[r2SCAN on r2SCAN+rVV10 geometries] clean monoclinic HfO2(001) slab, surface Hf atom (bonded to 6 O; 0.9 Å below the adsorbate-free surface's top heavy atom) beside reacted SiH4 (split into SiH3 (on Hf and O) and H (on Hf)), coverage = 0.95/nm2 (remark: the surface is metastable, as it has a lower form; other products may be lower): Hf Bader charge (ground state) = 2.63 e, q_Bader(Hf) with the core hole (hole charge included) = 2.77 e